| Compound | Case | Method | Harmonic average of the effective mass of holes over crystal directions [m0] | Energy difference ΔE with respect to the unstrained lattice [meV per atom] | Uniaxial stress (tension positive) [N/m] |
|---|---|---|---|---|---|
| GeSe | sheet, +1.5% uniaxial strain along a shortest lattice vector | LDA | 0.129 | 1.202 | 0.655 |